DFT results

bare Ru(0001) against SiOCH (modelled by methylated amorphous SiO2 with 2.8 Si-CH3 and 1.4 OH per nm²), initial uptake of bis(ethylcyclopentadienyl)ruthenium after the inhibitor chlorotrimethylsilane (100 Pa; a layer with a one-molecule gap in each cell wherever it stays), precursor pressure of 10 Pa by transition-state theory on optB88-vdW//r²SCAN+rVV10 (no better than guessing on published processes) (remark: r2SCAN+rVV10 missed its lab check on sticking probabilities; first steps on ideal surfaces, not a film's selectivity; one patch of a glass that a learned potential made; the slab may have a lower form; this approach missed its lab check on selectivity; uptake on Ru(0001) may be too high; uptake on SiOCH may be too high) => log10 of the ratio of the uptake rate on Ru(0001) to that on SiOCH at 250 °C 14.7